When an In atom (neighbours O at 2.08, 2.09, 2.13, 2.20 and 2.27 Å; nearest metal Zn at 3.11 Å; 2.35 Å from the defect) at an O vacancy (charge +2; the missing O was bonded to 3 In and 1 Zn; nearest metals In at 2.2 Å, In at 2.4 Å, Zn at 2.5 Å, In at 2.5 Å and Zn at 3.1 Å) in amorphous InGaZnO4 is calculated with r²SCAN (remark: not checked against measurements; a learned potential made the glass; without the cell's charged background, about 0.2 eV higher per unit of positive charge; with the core hole its sign may differ), the initial-state contribution to the In 1s binding energy shift from the average over In atoms in the defect-free film is 0.68 eV and the defect-induced initial-state shift in the In 1s binding energy of the same atom is 0.77 eV.
When an In atom (bonded to 5 O; to 4 O without the defect; 3.90 Å from the defect) at an O vacancy holding one H (charge +1; as H on metal; the missing O was bonded to 4 In; nearest metals In at 2.0 Å, In at 2.1 Å, In at 2.2 Å, In at 2.8 Å and In at 3.7 Å) in amorphous oxide with a metal composition of In:Ga:Zn = 4:1:1 is calculated with r²SCAN (remark: not checked against measurements; a learned potential made the glass; without the cell's charged background, about 0.2 eV higher per unit of positive charge; with the core hole its sign may differ), the initial-state contribution to the In 1s binding energy shift from the average over In atoms in the defect-free film is 0.51 eV and the defect-induced initial-state shift in the In 1s binding energy of the same atom is -0.18 eV.